Calculated properties

crystal; space group; functional; incompressibility [GPa]
CsKNH5; Cm, No. 8; PBEsol; 11
Mn2Co2Ni2Au2N; Fmmm; SevenNet-l3i5 (machine-learned potential); 112